Compound	Case	Theory	Remark	Result
amorphous In-Ga-Zn-O (In:Ga:Zn = 1:2:1)	O atom (bonded to 2 In and 2 Zn; 3.44 Å from the defect) at interstitial H (charge -1; as H on metal; nearest metals In at 1.7 Å, Ga at 2.5 Å, Ga at 3.1 Å, Ga at 3.1 Å and In at 3.2 Å)	r2SCAN	such values missed their lab check; a learned potential made the glass; usually not the lowest form at this charge	C_Q(¹⁷O) 1.70 MHz; quadrupolar asymmetry parameter η_Q 0.49
amorphous In-Ga mixed oxide with a molar In-to-Ga ratio of 1:1	O atom (bonded to 2 In and 1 Ga at 1.83 to 2.11 Å), quenched sample no. 8, free of defects	r²SCAN with semicore states	such values missed their lab check; a learned potential made the glass	C_Q(¹⁷O) 5.48 MHz
amorphous In-Ga-Zn oxide (In:Ga:Zn = 10:1:1)	O atom (bonded to 2 In and 1 Ga; 3.85 Å from the defect) at an O vacancy (charge 0; the missing O was bonded to 4 In; nearest metals In at 1.8 Å, In at 2.0 Å, In at 2.4 Å, In at 2.7 Å and In at 3.9 Å)	r2SCAN	such values missed their lab check; a learned potential made the glass	C_Q(¹⁷O) 5.55 MHz; quadrupolar asymmetry parameter η_Q 0.21
amorphous In-Ga-Zn-O (In:Ga:Zn = 1:3:2)	O atom (bonded to 1 In, 1 Ga and 2 Zn at 1.93 to 2.22 Å), quenched sample no. 6, free of defects	r²SCAN with semicore states	such values missed their lab check; a learned potential made the glass	C_Q(¹⁷O) -2.83 MHz
amorphous In-Ga mixed oxide with a molar In-to-Ga ratio of 1:2	O atom (bonded to 2 In and 1 Ga; 3.58 Å from the defect) at interstitial H (charge -1; as a hydroxyl; nearest metals Ga at 2.4 Å, Ga at 2.6 Å, In at 2.6 Å, Ga at 2.7 Å and In at 3.0 Å)	HSE06 on r²SCAN geometries	such values missed their lab check; a learned potential made the glass; metals trap two of the electrons, and in HSE06 such forms are almost never as stable as charge +1	C_Q(¹⁷O) 2.69 MHz
amorphous In-Ga-Zn oxide (In:Ga:Zn = 2:3:1)	O atom (bonded to 2 Ga and 1 Zn; 3.76 Å from the defect) at interstitial H (charge -1; as a hydroxyl; nearest metals Zn at 2.3 Å, Zn at 2.4 Å, In at 2.6 Å, Ga at 2.6 Å and Ga at 2.7 Å)	HSE06 on r²SCAN geometries	such values missed their lab check; a learned potential made the glass; metals trap two of the electrons, and in HSE06 such forms are almost never as stable as charge +1; includes a lasting rearrangement of the glass; the sign means little, as η is near 1	C_Q(¹⁷O) 6.26 MHz
amorphous Ga-Zn mixed oxide with a molar Ga-to-Zn ratio of 2:1	O atom (bonded to 3 Ga and 1 Zn; to 2 Ga and 1 Zn without the defect; 2.44 Å from the defect) at interstitial H (charge -1; as H on metal; nearest metals Ga at 1.6 Å, Ga at 2.0 Å, Ga at 2.5 Å, Ga at 3.1 Å and Zn at 3.4 Å)	HSE06 on r²SCAN geometries	such values missed their lab check; a learned potential made the glass; usually not the lowest form at this charge	C_Q(¹⁷O) 2.60 MHz
amorphous In-Zn oxide (In:Zn = 1:1)	O atom (bonded to 2 In and 2 Zn; to 2 In and 1 Zn without the defect; 2.71 Å from the defect) at interstitial H (charge -1; as H on metal; nearest metals In at 1.9 Å, Zn at 2.0 Å, In at 2.2 Å, In at 3.0 Å and In at 3.4 Å)	r2SCAN	such values missed their lab check; a learned potential made the glass; usually not the lowest form at this charge; includes a lasting rearrangement of the glass	C_Q(¹⁷O) -2.92 MHz; quadrupolar asymmetry parameter η_Q 0.76
amorphous In-Ga-Zn oxide (In:Ga:Zn = 4:1:1)	O atom (bonded to 1 In, 1 Ga and 1 Zn; 3.60 Å from the defect) at interstitial H (charge +1; as a hydroxyl; nearest metals Zn at 2.4 Å, Ga at 2.5 Å, In at 2.6 Å, In at 2.8 Å and In at 2.9 Å)	r2SCAN	such values missed their lab check; a learned potential made the glass	C_Q(¹⁷O) 5.88 MHz; quadrupolar asymmetry parameter η_Q 0.77
amorphous In-Ga-Zn-O (In:Ga:Zn = 1:4:1)	O atom (bonded to 3 Ga; 1.60 Å from the defect) at interstitial H (charge +1; as a hydroxyl; nearest metals Ga at 2.3 Å, Ga at 2.4 Å, Ga at 2.7 Å, Ga at 3.0 Å and Ga at 3.0 Å)	LAK on r²SCAN geometries	such values missed their lab check; a learned potential made the glass	C_Q(¹⁷O) 3.23 MHz
amorphous In-Ga oxide (In:Ga = 1:5)	O atom (bonded to 2 Ga; 3.24 Å from the defect) at an O vacancy holding one H (charge -1; as H on metal; the missing O was bonded to 1 In and 2 Ga; nearest metals Ga at 1.3 Å, Ga at 1.8 Å, In at 2.4 Å, Ga at 3.1 Å and Ga at 3.6 Å)	r2SCAN	such values missed their lab check; a learned potential made the glass; the structure isn't a minimum in HSE06; it may ionize in a larger cell; metals trap two of the electrons, and in HSE06 such forms are almost never as stable as charge +1	C_Q(¹⁷O) -5.41 MHz; quadrupolar asymmetry parameter η_Q 0.57
amorphous In-Ga-Zn-O (In:Ga:Zn = 1:1:2)	O atom (bonded to 1 Ga and 2 Zn; 2.64 Å from the defect) at an O vacancy with one H 4.3 Å away (charge -1; as H on metal; the missing O was bonded to 2 In and 2 Zn; the metals nearest to the vacant site are In at 1.7 Å, Zn at 1.9 Å, Zn at 2.0 Å, Zn at 2.6 Å and Zn at 3.3 Å)	LAK on r²SCAN geometries	such values missed their lab check; a learned potential made the glass; it may ionize in a larger cell; metals trap two of the electrons, and in HSE06 such forms are almost never as stable as charge +1; includes a lasting rearrangement of the glass	C_Q(¹⁷O) -4.24 MHz
amorphous In-Ga mixed oxide with a molar In-to-Ga ratio of 3:1	O atom (bonded to 1 In and 2 Ga; 2.56 Å from the defect) at an O vacancy (charge 0; the missing O was bonded to 2 In and 2 Ga; nearest metals Ga at 1.7 Å, In at 2.3 Å, Ga at 2.4 Å, In at 2.5 Å and Ga at 3.5 Å)	HSE06 on r²SCAN geometries	such values missed their lab check; a learned potential made the glass; the structure isn't a minimum in HSE06; it may ionize in a larger cell; the sign means little, as η is near 1	C_Q(¹⁷O) -5.01 MHz
amorphous In-Zn mixed oxide with a molar In-to-Zn ratio of 1:3	O atom (bonded to 1 In and 4 Zn at 2.02 to 2.19 Å), quenched sample no. 5, free of defects	r²SCAN with semicore states	such values missed their lab check; a learned potential made the glass	C_Q(¹⁷O) -2.99 MHz
amorphous In-Zn mixed oxide with a molar In-to-Zn ratio of 5:1	O atom (bonded to 4 In; 2.47 Å from the defect) at interstitial H (charge -1; as H on metal; nearest metals In at 1.8 Å, In at 1.9 Å, In at 2.1 Å, Zn at 3.1 Å and In at 3.4 Å)	r2SCAN	such values missed their lab check; a learned potential made the glass; the structure isn't a minimum in HSE06; usually not the lowest form at this charge	C_Q(¹⁷O) -2.23 MHz; quadrupolar asymmetry parameter η_Q 0.45
amorphous In-Zn oxide (In:Zn = 2:1)	O atom (bonded to 4 In at 2.07 to 2.40 Å), defect-free, quenched sample 5	r²SCAN with semicore states	such values missed their lab check; a learned potential made the glass	C_Q(¹⁷O) -3.57 MHz
amorphous form of Ga2O3	O atom (bonded to 3 Ga; 2.66 Å from the defect) at an O vacancy (charge 0; the missing O was bonded to 3 Ga; nearest metals Ga at 1.7 Å, Ga at 1.7 Å, Ga at 2.1 Å, Ga at 3.1 Å and Ga at 3.2 Å)	HSE06 on r²SCAN geometries	such values missed their lab check; a learned potential made the glass; the sign means little, as η is near 1	C_Q(¹⁷O) 4.92 MHz
amorphous Ga-Zn mixed oxide with a molar Ga-to-Zn ratio of 1:1	O atom (bonded to 2 Ga and 1 Zn at 1.84 to 1.98 Å), quenched sample no. 8, free of defects	r²SCAN with semicore states	such values missed their lab check; a learned potential made the glass	C_Q(¹⁷O) 5.76 MHz
amorphous In-Ga-Zn oxide (In:Ga:Zn = 3:2:1)	O atom (bonded to 2 In and 1 Ga at 1.83 to 2.28 Å), defect-free, quenched sample 7	r²SCAN with semicore states	such values missed their lab check; a learned potential made the glass	C_Q(¹⁷O) -3.73 MHz
amorphous Ga-Zn oxide (Ga:Zn = 1:2)	O atom (bonded to 3 Zn; 2.52 Å from the defect) at interstitial H (charge -1; as H on metal; nearest metals Ga at 1.6 Å, Zn at 1.7 Å, Zn at 2.8 Å, Ga at 3.1 Å and Zn at 3.4 Å)	HSE06 on r²SCAN geometries	such values missed their lab check; a learned potential made the glass; usually not the lowest form at this charge; includes a lasting rearrangement of the glass	C_Q(¹⁷O) 5.50 MHz
amorphous In-Zn oxide (In:Zn = 1:5)	O atom (bonded to 1 In and 3 Zn; 2.68 Å from the defect) at an O vacancy holding one H (charge -1; as H on metal; the missing O was bonded to 1 In and 3 Zn; nearest metals Zn at 1.6 Å, Zn at 1.9 Å, In at 2.1 Å, Zn at 2.5 Å and Zn at 3.1 Å)	r2SCAN	such values missed their lab check; a learned potential made the glass; it may ionize in a larger cell; metals trap two of the electrons, and in HSE06 such forms are almost never as stable as charge +1	C_Q(¹⁷O) 2.04 MHz; quadrupolar asymmetry parameter η_Q 0.10
amorphous In-Ga-Zn-O (In:Ga:Zn = 2:1:3)	O atom (bonded to 1 Ga and 3 Zn at 1.84 to 2.20 Å), quenched sample no. 5, free of defects	LAK on r²SCAN geometries	such values missed their lab check; a learned potential made the glass; the sign means little, as η is near 1	C_Q(¹⁷O) -1.63 MHz
amorphous In-Zn oxide (In:Zn = 1:2)	O atom (bonded to 1 In and 3 Zn; 2.81 Å from the defect) at interstitial H (charge +1; as a hydroxyl; nearest metals Zn at 2.3 Å, Zn at 2.4 Å, In at 2.5 Å, Zn at 2.5 Å and Zn at 2.6 Å)	HSE06 on r²SCAN geometries	such values missed their lab check; a learned potential made the glass	C_Q(¹⁷O) -1.61 MHz
InGaZnO4 (amorphous, low density, 4.75 g/cm³)	O atom (bonded to 2 In and 2 Zn; 3.08 Å from the defect) at an O vacancy holding one H (charge -1; as H on metal; the missing O was bonded to 2 In, 1 Ga and 1 Zn; nearest metals In at 1.7 Å, Ga at 2.0 Å, In at 2.4 Å, Zn at 2.7 Å and Zn at 3.4 Å)	LAK on r²SCAN geometries	such values missed their lab check; a learned potential made the glass; it may ionize in a larger cell; metals trap two of the electrons, and in HSE06 such forms are almost never as stable as charge +1	C_Q(¹⁷O) 1.79 MHz
amorphous In-Ga-Zn oxide (In:Ga:Zn = 5:1:3)	O atom (bonded to 1 In, 1 Ga and 2 Zn at 1.86 to 2.37 Å), defect-free, quenched sample 6	r²SCAN with semicore states	such values missed their lab check; a learned potential made the glass	C_Q(¹⁷O) -3.66 MHz
amorphous In-Ga mixed oxide with a molar In-to-Ga ratio of 2:1	O atom (bonded to 1 In and 2 Ga; 2.95 Å from the defect) at an O vacancy holding one H (charge +1; as H on metal; the missing O was bonded to 4 In; nearest metals In at 2.2 Å, In at 2.2 Å, In at 2.5 Å, In at 2.6 Å and Ga at 3.6 Å)	r2SCAN	such values missed their lab check; a learned potential made the glass	C_Q(¹⁷O) 5.56 MHz; quadrupolar asymmetry parameter η_Q 0.23
amorphous In-Ga-Zn-O (In:Ga:Zn = 2:1:1)	O atom (bonded to 1 In, 1 Ga and 1 Zn; 3.86 Å from the defect) at an O vacancy (charge +2; the missing O was bonded to 1 In and 2 Ga; nearest metals Ga at 1.7 Å, Ga at 2.2 Å, In at 2.3 Å, Zn at 3.1 Å and In at 3.3 Å)	r2SCAN	such values missed their lab check; a learned potential made the glass; includes a lasting rearrangement of the glass	C_Q(¹⁷O) 4.44 MHz; quadrupolar asymmetry parameter η_Q 0.15
amorphous Ga-Zn mixed oxide with a molar Ga-to-Zn ratio of 5:1	O atom (bonded to 3 Ga; 2.99 Å from the defect) (the lower in coupling of 2 such) at interstitial H (charge -1; as H on metal; nearest metals Ga at 1.6 Å, Zn at 1.9 Å, Ga at 3.0 Å, Ga at 3.2 Å and Ga at 3.2 Å)	r2SCAN	such values missed their lab check; a learned potential made the glass; usually not the lowest form at this charge	C_Q(¹⁷O) 3.73 MHz; quadrupolar asymmetry parameter η_Q 0.61
amorphous Ga-Zn mixed oxide with a molar Ga-to-Zn ratio of 1:5	O atom (bonded to 4 Zn; 2.99 Å from the defect) at an O vacancy holding two H (charge +2; as one H on metal and a hydroxyl; the missing O was bonded to 4 Zn; nearest metals Zn at 1.9 Å, Zn at 2.0 Å, Zn at 2.4 Å, Zn at 2.7 Å and Zn at 3.5 Å)	HSE06 on r²SCAN geometries	such values missed their lab check; a learned potential made the glass	C_Q(¹⁷O) -1.99 MHz
amorphous In-Ga-Zn-O (In:Ga:Zn = 1:3:6)	O atom (neighbours Zn at 1.98 Å (which has 4 O), Zn at 1.99 Å (4 O), Zn at 2.01 Å (4 O), In at 2.18 Å (3 O); 1.54 Å from the defect) at an O vacancy (charge 0; the missing O was bonded to 1 In, 1 Ga and 2 Zn; nearest metals In at 1.6 Å, Ga at 1.9 Å, Zn at 2.1 Å, Zn at 2.1 Å and Zn at 3.5 Å)	HSE06 on r²SCAN geometries	such values missed their lab check; a learned potential made the glass; the sign means little, as η is near 1	C_Q(¹⁷O) 1.84 MHz; quadrupolar asymmetry parameter η_Q 0.98
amorphous In-Ga-Zn-O (In:Ga:Zn = 3:1:1)	O atom (bonded to 3 In; 3.81 Å from the defect) at an O vacancy holding one H (charge +1; as H on metal; the missing O was bonded to 4 In; nearest metals In at 2.1 Å, In at 2.2 Å, In at 2.6 Å, In at 2.6 Å and In at 3.7 Å)	HSE06 on r²SCAN geometries	such values missed their lab check; a learned potential made the glass	C_Q(¹⁷O) 5.82 MHz
amorphous In-Ga-Zn-O (In:Ga:Zn = 2:1:2)	O atom (bonded to 3 In and 1 Zn; 3.47 Å from the defect) at an O vacancy (charge 0; the missing O was bonded to 1 Ga and 3 Zn; nearest metals Zn at 1.2 Å, Ga at 1.9 Å, Zn at 2.3 Å, Zn at 2.6 Å and Zn at 3.6 Å)	LAK on r²SCAN geometries	such values missed their lab check; a learned potential made the glass	C_Q(¹⁷O) -1.79 MHz